Within HSE06-D3(BJ)//r²SCAN+rVV10, the reaction O-H* + Ru(C6H6)(chd) → O-Ru(C6H6)(chd·H)* (Ru(C6H6)(chd) = (benzene)(1,3-cyclohexadiene)ruthenium) at a full inhibitor layer of acetic acid (bound by AcOH + OH* → C2H3O2* + H2O; 0.7 per nm²) on amorphous SiO₂ with a methylated surface, used as a model of SiOCH, having 2.8 Si-CH₃ and 1.4 OH per square nanometer (1.45 nm² periodic slab model) (remark: not checked against measurements; a spectator ligand has slipped on or left its metal; from a constrained structure, not a true saddle; one patch of a glass that a learned potential made; the slab may have a lower form) is found to have an ETS − E(separated reactants) of 1.53 eV, an activation barrier from the adsorbed state of 2.23 eV and a shift of the transition-state energy by the inhibitor, inhibited less uninhibited surface, each at its best site of 1.33 eV.
Within optB88-vdW//r²SCAN+rVV10, the reaction HfCl4 → HfCl3* + Cl* at a full inhibitor layer of 3-hexyne (bound by hexyne → C6H9* + ½ H2; 3.3 per nm²), less one molecule per cell, on bare Mo(110) (1.54 nm² cell) (remark: not checked against measurements; the top may be a constrained point on the way into the layer) is found to have an ETS − E(separated reactants) of -0.23 eV and a shift of the transition-state energy by the inhibitor, inhibited less uninhibited surface, each at its best site of 2.53 eV.
Within optB88-vdW//r²SCAN+rVV10, the reaction MoCl5 → MoCl4* + Cl* at a full inhibitor layer of butylphosphonic acid (bound by BuPO3H2 + OH* → PC4H10O3* + H2O; 3.4 per nm²), less one molecule per cell, on amorphous TiO₂ with 4.1 OH/nm² (1.46 nm² periodic slab model) (remark: not checked against measurements; from a constrained structure, not a true saddle; one patch of a glass that a learned potential made; the reference layer relaxed to a lower form) is found to have an ETS − E(separated reactants) of 0.03 eV, an activation barrier from the adsorbed state of 1.32 eV and a shift of the transition-state energy by the inhibitor, inhibited less uninhibited surface, each at its best site of 1.32 eV.
The reaction HfI4 → HfI3* + I* at a full inhibitor layer of (dimethylamino)trimethylsilane (bound by SiMe3(NMe2) → SiC5H14N* + ½ H2; 1.9 per nm²) on clean Ru(0001) surface (1.57 nm² periodic slab model) was studied in optB88-vdW//r²SCAN+rVV10 (remark: not checked against measurements; from a constrained structure, not a true saddle; the inhibitors move aside, over an unknown barrier; the top may be a constrained point on the way into the layer), where its ETS − E(separated reactants) equals -0.48 eV and its shift of the transition-state energy by the inhibitor, inhibited less uninhibited surface, each at its best site equals 4.16 eV.
Within PBE0-D3(BJ) on r²SCAN+rVV10 geometries, the reaction Si-Si + NH3 → Si-NH2 + H-Si of one molecule with one Si-Si bond in a-Si:H with 10 at.% H (H₁₂Si₁₀₈ model) (at one 2.45 Å bond picked for a low product, with the attacked Si bonded to 1 H and 3 Si, and the leaving Si to 4 Si at angles of 109°, 119° and 122° to the bond) (remark: barely checked against measurements; a learned potential made the glass; some cells of the glass have a lower form; probably about 0.2 eV too low, to judge by coupled cluster on molecules; the highest of 2 saddles; the energy may include a settling of the glass) is found to have a barrier height ΔE‡ relative to the infinitely separated molecule and glass of 0.13 eV.
The reaction [C5H7O2]* + Mo(NMe2)4 → NMe2* + [C5H7O2]Mo(NMe2)3 (Mo(NMe2)4 = tetrakis(dimethylamido)molybdenum) at a full inhibitor layer of acetylacetone (enol) (bound by Hacac + NH2* → C5H7O2* + NH3; 3.4 per nm²) on amorphous Si₃N₄ film surface with NH₂ and NH site densities of 4.3 and 4.3 nm⁻², respectively (1.16 nm² periodic slab model) was studied in HSE06-D3(BJ)//r²SCAN+rVV10 (remark: not checked against measurements; from a constrained structure, not a true saddle; its edge-sharing tetrahedra may be unusually reactive; one patch of a glass that a learned potential made; the slab has a lower form), where its ETS − E(separated reactants) equals 5.23 eV and its activation barrier from the adsorbed state equals 5.78 eV.
Within RPBE//r²SCAN+rVV10, the reaction Si2Cl6 → Si2Cl3* + Cl* + Cl* + Cl* (in which further bonds part too) on bare W(110) (1.13 nm² cell) (remark: r2SCAN+rVV10 missed its lab check on barriers) is found to have an ETS − E(separated reactants) of 0.78 eV.
Within r²SCAN+rVV10, the reaction MoCl5 → MoCl4* + Cl* at a full inhibitor layer of aniline (bound by aniline + OH* → C6H6N* + H2O; 4.2 per nm²) on amorphous HfO2 with 6.7 OH per nm² (1.19 nm² cell) (remark: not checked against measurements; an unconfirmed saddle; one patch of a glass that a learned potential made) is found to have an ETS − E(separated reactants) of 0.78 eV and a shift of the transition-state energy by the inhibitor, inhibited less uninhibited surface, each at its best site of 3.36 eV.
Within ωB97M-V//r²SCAN+rVV10, the reaction Mo(CO)6 → Mo(CO)5* + CO at a full inhibitor layer of iodoethane (bound by EtI + H* → C2H5* + HI; 4.5 per nm²), less one molecule per cell, on amorphous Al₂O₃ with 7.2 OH/nm² (1.11 nm² periodic slab model) (remark: not checked against measurements; an unconfirmed saddle; one patch of a glass that a learned potential made; the slab has a lower form) is found to have an ETS − E(separated reactants) of 0.66 eV and an activation barrier from the adsorbed state of 1.31 eV.
Within optB88-vdW//r²SCAN+rVV10, the reaction O-[C4H13NSi]* + HfCl4 → O-HfCl3* + [C4H13NSi]Cl at a full inhibitor layer of bis(dimethylamino)dimethylsilane (bound by SiMe2(NMe2)2 + 2 H* → SiC4H13N* + C2H7N; 2.0 per nm²), less one molecule per cell, on amorphous WO3 with 4.1 OH per nm² (a model of tungsten's native oxide) (1.46 nm² cell) (remark: not checked against measurements; one patch of a glass that a learned potential made; the product isn't quite the equation's) is found to have an ETS − E(separated reactants) of 1.23 eV, an activation barrier from the adsorbed state of 3.26 eV and an adsorbed-product state energy with respect to the isolated reactants of -0.53 eV.
The reaction [C2H3O2]* + AlMe3 → Me* + [C2H3O2]AlMe2* (AlMe3 = trimethylaluminium) at a full inhibitor layer of acetic acid (bound by AcOH → C2H3O2* + ½ H2; 6.7 per nm²), less one molecule per cell, on clean Cu(111) surface (1.48 nm² periodic slab model) was studied in r²SCAN+rVV10 (remark: not checked against measurements), where its ETS − E(separated reactants) equals -0.41 eV, its activation barrier from the adsorbed state equals 0.83 eV and its adsorbed-product state energy with respect to the isolated reactants equals -2.14 eV.
The reaction Mo(C6H6)2 → C12H11Mo* + H* (by C-H scission) on bare C54 TiSi₂(001) surface (1.57 nm² periodic slab model) was studied in optB88-vdW//r²SCAN+rVV10 (remark: r2SCAN+rVV10 missed its lab check on barriers; a structure isn't fully relaxed; the saddle may be that of another motion; the slab has a lower form), where its ETS − E(separated reactants) equals 0.47 eV.
The reaction [C4H9S]* + MoO2Br2 → Br* + [C4H9S]MoO2Br* at a full inhibitor layer of butanethiol (bound by BuSH → C4H9S* + ½ H2; 5.6 per nm²), less one molecule per cell, on bare TiN(100) (1.78 nm² cell) was studied in rev-vdW-DF2//r²SCAN+rVV10 (remark: not checked against measurements; a higher saddle may lie on the way; from a constrained structure, not a true saddle; the reference layer relaxed to a lower form; the top may be a constrained point on the way into the layer), where its ETS − E(separated reactants) equals 0.26 eV.